Formula & Symmetry & System & Method & Remark & Result \\
\hline
a-InGaZnO4 at a low density of 5.53 g/cm³ & - & 24 In atoms, pristine structure from quench run 7 & HSE06 on r²SCAN geometries & such values missed their lab check, which had only other elements; a learned potential made the glass & average absolute nuclear quadrupole coupling constant C_Q of ¹¹⁵In across all sites 232 MHz; mean absolute ¹¹⁵In quadrupolar coupling constant C_Q over the 15 sites coordinated by 5 O atoms 248 MHz; mean absolute ¹¹⁵In quadrupolar coupling constant C_Q over the 8 sites coordinated by 6 O atoms 189 MHz \\
O-bound Ru(CO)3(TMM·H) complex from the reaction of Ru(TMM)(CO)3 (TMM = trimethylenemethane) with surface O-H on amorphous SiO2 having 4.1 OH per nm² & - & reaction Ru(CO)3(tmm·H)* + H2 → Ru(CO)2(tmm·H)(H2)* + CO, surface cell area 1.45 nm² & ωB97M-V//r²SCAN+rVV10 & not checked against measurements; a lower path may exist; one patch of a glass that a learned potential made; the ligand could probably leave far faster unaided; the slab has a lower form & reaction barrier from the adsorbed state 1.34 eV; transition-state energy relative to the separated reactants 1.22 eV \\
gas-phase reaction Ru(tfac)2 → Ru(tfac) + tfac & - & tfac: trifluoroacetylacetonato & a collision-limit estimate on ωB97M(2)//PBE0-D3(BJ) & not checked against measurements; a ground state's spin is unsure & log10 k∞ (s⁻¹), upper bound, 200 °C -28.4; log10 k∞ (s⁻¹), upper bound, 300 °C -19.7; log10 k∞ (s⁻¹), upper bound, 400 °C -13.5 \\
amorphous In-Ga-Zn oxide (In:Ga:Zn = 2:1:3) & - & O atom (bonded to 2 In and 2 Zn; 3.65 Å from the defect) at an O vacancy (charge +2; the missing O was bonded to 1 In, 1 Ga and 2 Zn; nearest metals Zn at 2.1 Å, Zn at 2.1 Å, In at 2.4 Å, Ga at 2.6 Å and In at 3.0 Å) & HSE06 on r²SCAN geometries & such values missed their lab check; a learned potential made the glass & electric quadrupole coupling constant C_Q of the O-17 nucleus -3.56 MHz \\
Si(100)-(2×1):H,OH (one of each per dimer, OH at the same end of every dimer in a row) & - & cell's unreacted O-H bonds (1, held in place) around the step O-H* + HfCl4 → O-HfCl3* + HCl, 1.2 nm² surface cell & PBEsol Born charges & not checked against measurements; the product may have lower forms; rough, from few k-points & integrated molar absorption coefficient summed over their IR stretching bands (after the step, field normal to the surface) 8 km/mol \\
theta-Al2O3 & C2/m & vacancy of O, charge -1, spin 1/2, on the O site with 3 Al at a mean 1.79 Å, about Cs symmetry, nucleus: O with 3 Al at 1.81 to 1.86 Å, 4.18 Å from the atom with the most spin, mean of 2 alike & r²SCAN on HSE06 geometries & in a test radical the isotropic part was over 25% off the all-electron value & isotropic hyperfine parameter a for ¹⁷O -36.4 MHz; uniaxial hyperfine constant b of the oxygen-17 nucleus (A∥ = a + 2b) -3.73 MHz \\
a-HfO2 surface, F surface density 6.7 nm⁻² & - & ligand transfer F* + BCl3 → Cl* + BFCl2, which hands Cl to a top Hf atom (originally bonded to 5 F and 1 O), 1.19 nm² supercell & r²SCAN+rVV10 & not checked against measurements; one patch of a glass that a learned potential made; the surface is metastable, as it has a lower form & ΔE_ads before reaction (negative if bound) -1.36 eV; reaction energy ΔE = E(separated products) − E(separated reactants) -0.36 eV; reaction energy from the separated reactants to the adsorbed products, before desorption -0.75 eV; desorption energy of the product molecule 0.39 eV \\
reaction RuCl2(CO)3(g) + 1/3 Al(CH3)3(g) → Ru(s) + 1/3 AlCl3(g) + CH3Cl(g) + 3 CO(g) & - & - & r²SCAN+rVV10//rev-vdW-DF2 & this method missed its lab check, putting depositions too far uphill & E_elec(products) − E_elec(reactants) 1.61 eV; free energy change of the reaction at 200 °C, 1 bar of each gas -0.42 eV; free energy change of the reaction at 300 °C, 1 bar of each gas -0.80 eV; free energy change of the reaction at 400 °C, 1 bar of each gas -1.18 eV \\
periodic bulk crystal of LaCl3 & P63/m & etch reaction LaCl3(s) + 3 Hhfac(g) → La(hfac)3(g) + 3 HCl(g) & RPBE//r²SCAN+rVV10 & only r2SCAN+rVV10 has a lab check's verdict & overall reaction energy per atom removed 0.67 eV \\
amorphous InGaZnO_x (In/Ga/Zn molar ratio 2/2/1) & - & In atom (bonded to 5 O at 2.11 to 2.18 Å), pristine structure from quench run 8 & LAK on r²SCAN geometries & such values missed their lab check, which had only other elements; a learned potential made the glass & ¹¹⁵In quadrupole coupling C_Q (eQV_zz/h) -106 MHz \\
amorphous Si3N4 with surface densities of 4.3 NH2 and 4.3 NH per nm² & - & tetrakis(dimethylamido)titanium adsorbed on a full inhibitor layer of acetic acid (bound by AcOH + NH2* → C2H3O2* + NH3; 4.3 per nm²), less one molecule per cell,, surface cell area 1.16 nm² & transition-state theory on r²SCAN+rVV10 & not checked against measurements; one patch of a glass that a learned potential made; the slab has a lower form; with estimated vibrations & Arrhenius activation energy of molecular desorption at 250 °C 0.77 eV; base-10 logarithm of the Arrhenius A factor for non-dissociative desorption in s⁻¹ at 250 °C 18.8; log10 of the rate coefficient for molecular desorption in s⁻¹ at 150 °C 9.7; log10 of the rate coefficient for molecular desorption in s⁻¹ at 250 °C 11.4; log10 of the rate coefficient for molecular desorption in s⁻¹ at 350 °C 12.6 \\